Computed values

Q: What does mBEEF give for PdAg4Zn5(101) surface (P4/mmm) (6.0 Å film)?
A: The work function φ is 4.16 eV.